Computed values

| crystal | system | theory | remark | E_max(proposed path) − E(separately adsorbed products) [eV] |
|---|---|---|---|---|
| SiH2Cl2* dissociation into SiHCl2* and H* on Si-terminated NbSi2(10-12) with 16.3 preadsorbed F atoms per nm² | 1.53 nm² cell | optB88-vdW//rev-vdW-DF2 | the same calculation in rev-vdW-DF2 missed its lab check on clean surfaces' barriers; the surface itself rearranges; the layer rearranges into a higher form than its reference, and a lower one may exist; an adsorbed state may be short-lived; the layer has a lower arrangement that the search missed; counts from the reactant's rearranged layer; may include a further rebuilding of the surface; no saddle, and the path may rise further | 0.03 |